Simulation summary

Task: estimate the r2SCAN result for Zr5AgSn3 (space group P63/mcm).
Answer: D(E) averaged from about 0.4 eV below to about 0.4 eV above E_F 0.680 states/eV per atom

Q: What does SevenNet-0 (machine-learned potential) give for substitutional W in bcc V (1 of 32 replaced)?
A: The ΔE_sub is -0.9 eV.